Computed values

Formula & Symmetry & System & observed & Method & Remark & Result \\
\hline
ordered In₁.₅Al₀.₅O₃ & Cm, #8 & - & - & PBE & - & electron effective mass 0.18 electron masses \\
MoSi₂C₃ & P3m1, #156 & substitutional indium on the silicon site (InSi) (site 4 of 4), x_In = 6.25% & - & r2SCAN & - & density of states within about 0.4 eV of the Fermi level 0.297 states/eV per atom \\
PdTeSe & C2/m, #12 & - & - & LDA & doubtful: it includes the strain energy of another functional's geometry & formation energy -0.33 eV per atom \\
TaWN₂ & Pmm2, #25 & substitutional oxygen on the nitrogen site (ON) (next to 6 Ta), on 1 of 12 sublattice sites & - & r2SCAN+D3(BJ) & doubtful: it includes the strain energy of another functional's geometry & substitution energy 0.03 eV \\
LiAg3 & P63/mmc & - & - & r2SCAN & - & density of states within about 0.4 eV of the Fermi level 0.285 states/eV per atom \\
1T-hafnium diselenide & P3̄m1, #164 & - & band gap 1.13 eV (n-type) & GLLB-SC & - & theoretical band gap 0.90 eV \\
Rh (rhodium) & - & (0001) slab, thickness of about 11 Å, with substitution of the outermost Rh by Pd & - & PBEsol & - & density of states within about 0.2 eV of the Fermi level 1.925 states/eV per atom \\
ordered Cd₀.₅Zn₀.₅Se₀.₅Te₀.₅ & P3m1, #156 & (112̄0) facet, 8.7 Å thick & - & PBE & - & theoretical band gap 1.60 eV \\
Ta₃V₃B₄ & P2/m, #10 & neutral missing vanadium atom (Va_V) (6-fold site), supercell of 30 atoms & - & r2SCAN & - & density of states within about 0.4 eV of the Fermi level 0.428 states/eV per atom \\
GaP (gallium phosphide) & - & (112̄0) slab, thickness of about 8 Å, with substitution of the outermost P by Sb & - & PBE & - & ionization energy 4.94 eV \\
Ga₂Al₄PAs₅ & P3m1, #156 & - & - & PBEsol & - & shear modulus (Hill average) 41.80 GPa; Young's modulus (Hill average) 105.5 GPa; elastic constant C11 138.0 GPa; elastic constant C12 46.62 GPa \\
Na₂Sr₂CS & P6̄, #174 & substitutional chlorine on the sulfur site (ClS) (site 2 of 3), on 1 of 6 sublattice sites & - & PBEsol & doubtful: the moment doesn't fit the electron count, so bands are partly filled on this k-mesh & net spin moment of the cell 0.558 μB; largest spin moment on one atom 0.016 μB \\
ordered Cd₀.₈₇₅Hg₀.₁₂₅Se₀.₇₅Te₀.₂₅ & Amm2, #38 & substitutional iodine on the selenium site (ISe) (site 4 of 4), on 1 of 12 sublattice sites & - & rev-vdW-DF2 & doubtful: it includes the strain energy of another functional's geometry & substitution energy 0.28 eV \\
SiO2 & Cc & (010) surface, 13.1 Å film & bulk SiO2 (phase not stated): band gap 8.95 eV & PBE+D3 & - & theoretical band gap 1.52 eV \\
ordered ThSe₀.₅S₂.₅ & Pm, #6 & - & - & SevenNet-l3i5+D3(BJ) (machine-learned potential) & - & volume 25.5 Å³ per atom \\
SnPtS₂Se₂ & P2/m, #10 & ultrathin sheet, number of layers: 3 & - & r2SCAN+D3(BJ) & - & ionization energy 6.03 eV \\
LiGeTaO₅ & C2/c, #15 & - & - & PBEsol & - & mean distance from Ge to its 4 nearest neighbours 1.755 Å \\
ordered MgSn₀.₅Si₀.₅N₂ & I4̄, #82 & (100) facet, 4.7 Å thick & - & HSE06@PBE & - & theoretical band gap 1.68 eV \\
Hf₂ZrC₃ & P3̄m1, #164 & - & - & r2SCAN & doubtful: it includes the strain energy of another functional's geometry & formation energy -1.11 eV per atom \\
Ti₄Co₃IrSb₄ & P4̄3m, #215 & - & - & PBEsol & - & formation energy -0.73 eV per atom \\
BiSbSeTe₂ & R3m, #160 & neutral bismuth on the antimony site (BiSb), supercell of 35 atoms & - & PBE+D3(BJ) & - & mean outward shift of the defect site's first shell of neighbours 0.050 Å; largest shift of a host atom 0.076 Å \\
Li₂HCl & R3̄m, #166 & (101̄0) facet, 5.8 Å thick & - & PBEsol & - & surface energy 0.22 J/m² \\
Ge2Si7C & Cm & neutral Ge-on-Si antisite (site 5 of 7), 30-atom cell, from the pure elements & - & PBEsol & - & formation energy 0.17 eV \\
GeHfSiO₆ & P2, #3 & - & - & PBEsol & - & formation energy -2.50 eV per atom \\
KAgIn₂Se₄ & I4̄, #82 & - & - & MACE-MPA-0 (machine-learned potential) & - & formation energy -0.62 eV per atom \\
WIr & - & (100) slab, around 11 Å in thickness & - & r2SCAN & - & work function 5.06 eV \\
Pb2TeS & R-3m & (11-20) surface, 8.7 Å film & - & r2SCAN & - & electron affinity 3.51 eV \\
ordered PbSe₀.₅Te₀.₅ & Pmc2₁, #26 & (010) facet, 22.6 Å thick & - & PBE & - & electron affinity 3.33 eV \\
wurtzite aluminum nitride & - & substitutional carbon on the nitrogen site (CN), doped with 12.5% carbon and biaxially strained by -0.5% in the (0001) plane & - & PBEsol & - & lattice constant a 3.098 Å; lattice constant c 5.078 Å; mean distance from the doped site to its 4 nearest neighbours 1.944 Å; change in volume per atom 1.598 % \\
ordered Ge₀.₅Si₀.₅CrSe₃ & R3, #146 & ultrathin sheet, number of layers: 2 & - & r2SCAN & doubtful & ionization energy 6.02 eV \\
pyrite-type silicon diarsenide & Pa3̄, #205 & neutral missing silicon atom (VSi), supercell size: 24 atoms, chemical potential limit: As-rich & - & PBE & - & formation energy 1.58 eV \\
GdRuPdSi2 & I-4m2 & - & - & PBE & - & lattice constant a 4.089 Å; lattice constant c 10.14 Å \\